First-principles data

When a gain peak (mostly the O-H stretch of OH bonded to Si; the lower in wavenumber of 2 such) in the infrared difference spectrum (after less before, reacting groups only, field normal to the surface, 20 cm-1 line width) of the step O-Hf(C5H5)(NMe2)2* → O-HfH(C5H5)(NMe2)* + MeN=CH2 (earlier: HfCp(NMe2)3 binds at O-H and loses NMe2 as HNMe2) on OH-terminated α-cristobalite SiO₂(101) with 4.9 single Si-OH groups per nm² (1.6 nm² cell) is calculated with r2SCAN+rVV10 (remark: such values missed their lab check in r2SCAN+rVV10; the product may have lower forms), the harmonic vibrational frequency is 3459 cm-1.
We ran HSE06-D3//r2SCAN+rVV10 on PCl₃ adsorbed on the clean, buckled-dimer Si(100)-p(2×2) surface (coverage 0.85 per nm², reacted: split into P (on Si) and 3 × Cl (on Si), 3 P-Cl bonds opened) (remark: the same calculation in r2SCAN+rVV10 missed its lab check; other products may be lower) and found that its E_ads for reactive adsorption from the gas phase (negative if exothermic) is -5.49 eV.
When a Cl atom (in Cl3Ti; bonded to Ti; Cl-Ti 2.22 Å) of reacted TiCl4 (split into Cl3Ti (on Al and O) and Cl (on Al)) on Al₂O₃ (amorphous, bare surface) (coverage 0.90 per nm²) is calculated with r2SCAN on r2SCAN+rVV10 geometries (remark: one small patch, and a learned potential made the glass; other products may be lower), the ground-state partial charge on Cl from Bader analysis is -0.53 e, the q_Bader(Cl) with the core hole (hole charge included) is 0.10 e and the extra electrons in the adsorbate's Bader volumes with the core hole relative to the ground state (overestimate of charge transfer) is 0.22.
We ran RPA@PBEsol//r2SCAN+rVV10 on acetic acid adsorbed on chlorinated monoclinic HfO2(-111), with 2.3 terminal Cl and 6.9 bridging Cl per nm² (coverage 0.76 per nm², intact) (remark: not checked against measurements) and found that its adsorption energy, defined as E(adsorbate/surface) − E(surface) − E(free adsorbate) is -0.53 eV.
When the surface reaction CH₃CHCH* → CH₂CHCH* + H* on the Si-terminated IrSi(011) surface (axes b < a < c) is calculated with rev-vdW-DF2 (remark: this method missed its lab check), the transition-state energy relative to the adsorbed reactant is 0.98 eV.
We ran scalar-relativistic CCSD(T) on a free pair of neutral xenon and tungsten atoms (lowest electronic state found, spin-unrestricted) (remark: unlike r2SCAN's) and found that its N_α − N_β at R = 0.6 Å is 2, its N_α − N_β at R = 1.3 Å is 0.00 and its N_α − N_β at R = 2.4 Å is 4.
We ran r2SCAN on r2SCAN+rVV10 geometries on a C atom (bonded to 2 H, O and C) of intact adsorbed EtOH on pristine GaAs(110) (coverage 0.74 per nm²) (remark: less sure, as electrons probably drifted into a level that the hole pulls down) and found that its q_Bader(C) with the core hole (hole charge included) is -0.61 e and its extra electrons in the adsorbate's Bader volumes with the core hole relative to the ground state (overestimate of charge transfer) is 0.18.
When the aqueous [Si(C₆H₄O₂)₂(OH)]⁻ ion (trigonal bipyramidal, singlet, ligand bound by 4 phenolic O; ligand, in any protonation state: catecholate) is calculated with ωB97M-V/SMD//B3LYP-D4 with no outer waters, the HOMO energy is -7.845 eV, the lowest unoccupied molecular orbital (LUMO) energy (state may be diffuse) is 0.873 eV, the implicit solvation energy is -212.1 kJ/mol and the dipole moment (origin at the center of mass) is 2.59 D.